* PbBr2 (Cmce), +1% biaxial strain in the (001) plane: rev-vdW-DF2 calculated band gap 2.36 eV; vs observed: unstrained PbBr2 (Pnma): band gap 4.23 eV (from exciton spectrum)
* rhombohedral Sn6Ge3Si (R3m, #160), biaxial ε_∥ = +0.8%, (0001) plane: GGA-PBE unit-cell edge length a 4.469 Å, c lattice constant 54.51 Å, ρ 5.064 g/cm3, average nearest-neighbor distance 2.691 Å, shortest bond length from Sn to its first coordination sphere 2.624 Å, distance from tin to the furthest atom in its first coordination sphere 2.874 Å